CH2CN adsorbed on the (100) facet of NiAl with Al as the terminating layer | rev-vdW-DF2 | shortest C-Al distance (adsorbate C, surface Al) 2.08 angstrom | shortest N-Al distance (adsorbate N, surface Al) 1.90 angstrom | C–H bond length in the adsorbate 1.10 angstrom | intra-adsorbate C–C bond length 1.43 angstrom | C–N bond length in the adsorbate 1.36 angstrom